51R-SiC [R3m] by r2SCAN meta-GGA -> elastic stiffness constant C11 524 GPa, elastic stiffness constant C12 110 GPa, elastic stiffness constant C13 51.8 GPa, elastic stiffness constant C33 576 GPa, elastic stiffness constant C44 174 GPa, elastic stiffness constant C14 3.2 GPa
RbCu2VS4 [Ama2] by r2SCAN meta-GGA -> frequency ω of the strongest infrared-active mode 483 1/cm, I_IR of the strongest band 236 km/mol, total integrated IR intensity 993 km/mol, highest LO frequency of the IR-active modes 496 1/cm